- B4 La1 Os4 (space group P42/n), after r2SCAN structural relaxation: HSE06 Sharvin conductance per unit area through the (001) plane 0.395 ×10¹⁵ S/m², Sharvin conductance per unit area through the (100) plane 0.341 ×10¹⁵ S/m², Sharvin conductance per unit area through the (110) plane 0.346 ×10¹⁵ S/m², Sharvin conductance per unit area through the (101) plane 0.386 ×10¹⁵ S/m², Sharvin conductance per unit area through the (111) plane 0.379 ×10¹⁵ S/m²
- Lu1 Os2 (space group P63/mmc): HSE06 (remark: not checked against measurements) Sharvin conductance per unit area through the (0001) plane 0.864 ×10¹⁵ S/m², Sharvin conductance per unit area through the (10-10) plane 0.483 ×10¹⁵ S/m², Sharvin conductance per unit area through the (11-20) plane 0.495 ×10¹⁵ S/m², Sharvin conductance per unit area through the (10-11) plane 0.631 ×10¹⁵ S/m², orientation-averaged ballistic conductance per unit area 0.660 ×10¹⁵ S/m²
- Mo1 P1 Rh1 (space group Pnma), structure optimized with r2SCAN, axes chosen so that c > a > b: HSE06 Sharvin conductance per unit area through the (001) plane 0.117 ×10¹⁵ S/m², Sharvin conductance per unit area through the (100) plane 0.170 ×10¹⁵ S/m², Sharvin conductance per unit area through the (010) plane 0.232 ×10¹⁵ S/m², Sharvin conductance per unit area through the (110) plane 0.213 ×10¹⁵ S/m², Sharvin conductance per unit area through the (101) plane 0.156 ×10¹⁵ S/m², Sharvin conductance per unit area through the (011) plane 0.212 ×10¹⁵ S/m²
- TiAl3-type HfGa3, after r2SCAN structural relaxation: PBEsol Sharvin conductance per unit area through the (001) plane 0.462 ×10¹⁵ S/m², Sharvin conductance per unit area through the (100) plane 0.528 ×10¹⁵ S/m², Sharvin conductance per unit area through the (110) plane 0.482 ×10¹⁵ S/m², Sharvin conductance per unit area through the (101) plane 0.527 ×10¹⁵ S/m², Sharvin conductance per unit area through the (111) plane 0.485 ×10¹⁵ S/m²
- Ru1 Ta1 Te4 (space group Pmn21), r2SCAN-relaxed structure, a < b < c: PBEsol (remark: without dispersion, so weakly bound layers or chains may lie too far apart) Sharvin conductance per unit area through the (111) plane 0.226 ×10¹⁵ S/m²
- ZrAs2 (space group Pnma), r2SCAN structure, axes b < a < c: PBEsol Sharvin conductance per unit area through the (111) plane 0.105 ×10¹⁵ S/m²
- LuPt2Si (space group Pnma), r2SCAN structure, axes c < b < a: r2SCAN Sharvin conductance per unit area through the (111) plane 0.341 ×10¹⁵ S/m²
- ZrOsGe (space group P-62m), r2SCAN structure: LAK Sharvin conductance per unit area through the (0001) plane 0.731 ×10¹⁵ S/m², Sharvin conductance per unit area through the (10-10) plane 0.247 ×10¹⁵ S/m², Sharvin conductance per unit area through the (11-20) plane 0.247 ×10¹⁵ S/m², Sharvin conductance per unit area through the (10-11) plane 0.648 ×10¹⁵ S/m²
- NiAs-type IrSn: TASK (remark: not checked against measurements) Sharvin conductance per unit area through the (0001) plane 0.606 ×10¹⁵ S/m², Sharvin conductance per unit area through the (10-10) plane 0.729 ×10¹⁵ S/m², Sharvin conductance per unit area through the (11-20) plane 0.716 ×10¹⁵ S/m², Sharvin conductance per unit area through the (10-11) plane 0.684 ×10¹⁵ S/m², orientation-averaged ballistic conductance per unit area 0.671 ×10¹⁵ S/m²
- Al1 Lu1 Ni1 (space group P-62m), after r2SCAN structural relaxation: r²SCAN + spin-orbit coupling Sharvin conductance per unit area through the (0001) plane 0.785 ×10¹⁵ S/m², Sharvin conductance per unit area through the (10-10) plane 0.428 ×10¹⁵ S/m², Sharvin conductance per unit area through the (11-20) plane 0.436 ×10¹⁵ S/m², Sharvin conductance per unit area through the (10-11) plane 0.761 ×10¹⁵ S/m²
- Cr1 Ga4 (space group Im-3m), after r2SCAN structural relaxation: r²SCAN + spin-orbit coupling Sharvin conductance per unit area through the (001) plane 0.0679 ×10¹⁵ S/m², Sharvin conductance per unit area through the (110) plane 0.0681 ×10¹⁵ S/m², Sharvin conductance per unit area through the (111) plane 0.0700 ×10¹⁵ S/m²
- Mg3 Sn1 (space group P63/mmc), after r2SCAN structural relaxation: LAK Sharvin conductance per unit area through the (0001) plane 0.752 ×10¹⁵ S/m², Sharvin conductance per unit area through the (10-10) plane 0.629 ×10¹⁵ S/m², Sharvin conductance per unit area through the (11-20) plane 0.636 ×10¹⁵ S/m², Sharvin conductance per unit area through the (10-11) plane 0.703 ×10¹⁵ S/m²
- Sc5Re2C7 (space group Cmmm), r2SCAN structure, axes c < a < b: r²SCAN + spin-orbit coupling Sharvin conductance per unit area through the (001) plane 0.262 ×10¹⁵ S/m², Sharvin conductance per unit area through the (100) plane 0.352 ×10¹⁵ S/m², Sharvin conductance per unit area through the (010) plane 0.0831 ×10¹⁵ S/m², Sharvin conductance per unit area through the (110) plane 0.310 ×10¹⁵ S/m², Sharvin conductance per unit area through the (101) plane 0.290 ×10¹⁵ S/m², Sharvin conductance per unit area through the (011) plane 0.258 ×10¹⁵ S/m²
- MoB (space group I41/amd), r2SCAN structure: r²SCAN + spin-orbit coupling Sharvin conductance per unit area through the (001) plane 0.580 ×10¹⁵ S/m², Sharvin conductance per unit area through the (100) plane 0.776 ×10¹⁵ S/m², Sharvin conductance per unit area through the (110) plane 0.754 ×10¹⁵ S/m², Sharvin conductance per unit area through the (101) plane 0.773 ×10¹⁵ S/m², Sharvin conductance per unit area through the (111) plane 0.752 ×10¹⁵ S/m²
- Hf5Si3 (space group P63/mcm), r2SCAN structure: r²SCAN + spin-orbit coupling Sharvin conductance per unit area through the (0001) plane 0.370 ×10¹⁵ S/m², Sharvin conductance per unit area through the (10-10) plane 0.250 ×10¹⁵ S/m², Sharvin conductance per unit area through the (11-20) plane 0.247 ×10¹⁵ S/m², Sharvin conductance per unit area through the (10-11) plane 0.350 ×10¹⁵ S/m²
- Pd1 Y1 (space group Cmcm), crystal structure from r2SCAN, cell edges a, c, b in order of increasing length: r2SCAN Sharvin conductance per unit area through the (001) plane 0.739 ×10¹⁵ S/m², Sharvin conductance per unit area through the (100) plane 0.565 ×10¹⁵ S/m², Sharvin conductance per unit area through the (010) plane 0.405 ×10¹⁵ S/m², Sharvin conductance per unit area through the (110) plane 0.569 ×10¹⁵ S/m², Sharvin conductance per unit area through the (101) plane 0.687 ×10¹⁵ S/m², Sharvin conductance per unit area through the (011) plane 0.695 ×10¹⁵ S/m²